{"compound": "rutile-phase TiO2 containing 1 In and 1 V in place of Ti atoms per 16 formula units", "system": "lowest arrangement found, stress-free, space group Cm", "method": "r²SCAN+rVV10", "remark": "not checked against measurements", "largest displacement of O from its ideal site [Å]": 0.20}